Computed values

the aqueous cleavage of the Si-N bond of Si(NH2)F2-NHSiH3 (a cluster model of silicon nitride) by F⁻, 3 further explicit waters, etchant at 1 mol/L, associative path / PBE0-D3(BJ)/SMD//B3LYP-D4 (remark: this method missed its lab check) / Gibbs energy of the seventh transition state relative to the separated reactants (Si-N breaks, 25 °C) 24.2 kJ/mol / free energy of the product complex with respect to the isolated reactants at 25 °C -40.4 kJ/mol
tetragonal Al3 Nb1 (I4/mmm, No. 139), Ni_Al, Al site (2b) in the TiAl3-type structure / PBEsol + defect scattering theory (remark: not checked against measurements; only the initial slope, as a whole at.% may add far less; it's magnetic in only some functionals) / direction-averaged residual resistivity per atomic percent in the dilute limit 193 μΩ cm per at.%
a 6-atom Mo cluster on bare WC(0001), ending in W, lowest form found, unreacted with the surface / GGA-PBEsol (remark: the same calculation in r2SCAN+rVV10 missed its lab check; a larger cell may hold a lower, longer shape) / average adatom–adatom binding energy per atom of the cluster, isolated-adatom reference (positive = attractive) 0.58 eV / adatom detachment energy (one atom, final state an isolated adatom) 0.80 eV / E_form per atom (vs. bulk metal) 0.93 eV / cluster binding energy per atom with respect to atoms in vacuum (> 0 if bound) 6.19 eV / energy to split into supported clusters of 4 and 2 atoms 0.97 eV / energy to split into supported clusters of 3 and 3 atoms 1.36 eV
otherwise clean Si(001)-(2×1) with all first-layer atoms being Ge, reaction SiHCl2* → SiHCl* + Cl* (decomposition of an adsorbed fragment; the group's Cl moves to a surface Ge atom that is three or more bonds from its site, and its Si atom bonds to a surface Ge atom that is two bonds from its site) at the two atoms of one dimer (Ge-SiHCl2 and Ge-H), 2.36 nm² supercell / transition-state theory on r2SCAN+rVV10 (remark: this method missed its lab check on barriers; a state with two lone dangling bonds may have a lower, spin-polarized form) / base-10 logarithm of the barrier-crossing rate constant in s⁻¹ at 400 °C 5.9 / base-10 logarithm of the barrier-crossing rate constant in s⁻¹ at 600 °C 7.4 / base-10 logarithm of the barrier-crossing rate constant in s⁻¹ at 800 °C 8.3 / base-10 logarithm of the barrier-crossing rate constant in s⁻¹ at 1000 °C 9.0
Ga1 P1, H_i, charge 0, spin 1/2, about C3v symmetry, nucleus: Ga with 4 P at 2.37 to 2.63 Å, with the most spin / HSE06 hybrid DFT (remark: this charge is never the stable one; the isotropic part lacks core polarization) / ⁶⁹Ga A-tensor eigenvalue of least magnitude 1347 MHz / intermediate-magnitude principal value of the ⁶⁹Ga hyperfine tensor 1347 MHz / ⁶⁹Ga A-tensor eigenvalue of largest magnitude 1545 MHz
amorphous Al2O3 bearing 7.2 OH groups per square nanometer, surface Al atom (bonded to 5 O; 2.0 Å below the adsorbate-free surface's top heavy atom) beside reacted Ta(NMe2)5 (turned into C10H31N5Ta (with H from the slab, on O)), surface concentration Γ = 0.45 nm⁻² / r2SCAN on r2SCAN+rVV10 geometries (remark: one small patch, and a learned potential made the glass; the surface is metastable, as it has a lower form; other products may be lower) / ground-state partial charge on Al from Bader analysis 2.50 e / q_Bader(Al) with the core hole (hole charge included) 2.96 e
H2O on bare Si(111)-(2×2) featuring adatoms and rest atoms, undissociated, 0.65 molecules/nm² / r2SCAN+rVV10 / net Bader charge of the adsorbate 0.00 e / E_vac(after adsorption) − E_vac(before adsorption) -0.28 eV
monoclinic HfO2, Sr_Hf, spin state with total moment 1 μB for defect charge -1 and 0 μB for defect charge -2 / r2SCAN meta-GGA (remark: one charge is never the lowest (negative U); such barriers missed their lab check, and real ones can be far lower) / electron capture barrier E_b (classical, CCD, initial charge state q = -1) 0.99 eV
F impurity at the Σ5 (210)[001] symmetric tilt grain boundary in face-centered cubic Ir, one impurity atom per 0.83 nm² / r2SCAN meta-GGA (remark: not checked against measurements; a lower, rearranged form isn't counted; the fracture surfaces are metastable) / free-surface segregation energy, ΔE_seg^FS, relative to substitutional solute in bulk Ir, for the lowest-energy site on either fracture surface (negative = segregation favored) -4.85 eV
single Cu atom on freestanding graphene containing a 21.8° tilt grain boundary composed of 5-7 rings / rev-vdW-DF2 on r2SCAN+rVV10 geometries (remark: the same calculation in r2SCAN+rVV10 missed its lab check) / depth of the deepest binding site below the free-atom energy (positive if bound) 0.66 eV / transition-state energy relative to the isolated atom, for passage through the sheet 4.53 eV / energy at the global minimum site vs. adatom on the pristine sheet -0.28 eV / energy difference between the penetration transition state and an adatom on the pristine sheet, positive if the transition state is higher 4.91 eV
β-Si3N4(0001) (NH2: 6.0 nm⁻², NH: 6.0 nm⁻²), band of the N-H stretch of hydrogen-bonded NH bonded to two Si (the higher in wavenumber of 2 such; one mode per cell) at the reacting site after the step N-H* + Si(nPr)Cl3 → N-Si(nPr)Cl2* + HCl, 1.5 nm² surface cell / r2SCAN+rVV10 (remark: not checked against measurements; the product may have lower forms) / I_IR per cell (E ⊥ surface) 19 km/mol
the gas-phase dissociative ionization e⁻ + InMe2(CH2tBu) → InMe(CH2tBu) + CH3⁺ + 2 e⁻ / ωB97M-V//ωB97X-D3(BJ) (remark: not checked against measurements) / 0 K thermochemical threshold energy 12.49 eV
clean TiN (100) facet, H2 adsorbed on a full inhibitor layer of ethanol (bound by EtOH → C2H5O* + ½ H2; 6.7 per nm²), 1.78 nm² supercell, gas pressure 10 Pa / transition-state theory on r2SCAN+rVV10 (remark: this method missed its lab check on layers' densities and losses) / log10 of the equilibrium site occupancy (fraction of sites) by the intact molecule at 250 °C, neglecting reactions -10.5
Al-doped anatase TiO2 with 4 Al substituting for Ti and 2 oxygen vacancies per 12 formula units, lowest-energy configuration found, zero stress / GGA-PBEsol (remark: the same calculation in r2SCAN+rVV10 missed its lab check; these methods wrongly put other TiO2 phases below rutile) / ΔE vs. rutile -131.3 meV per formula unit
gas-phase reaction Sb(nPr)3 → Sb(nPr)2 + nPr / CCSD(T)//PBE0-D3(BJ) / enthalpy of bond dissociation at 298 K 240.8 kJ/mol
hexagonal Pb3 Zr5 (P6_3/mcm, No. 193), r2SCAN lattice parameters and atomic positions / LAK / ballistic conductance per unit area across the (0001) plane 0.320 ×10¹⁵ S/m² / ballistic conductance per unit area across the (10-10) plane 0.208 ×10¹⁵ S/m² / ballistic conductance per unit area across the (11-20) plane 0.211 ×10¹⁵ S/m² / ballistic conductance per unit area across the (10-11) plane 0.291 ×10¹⁵ S/m²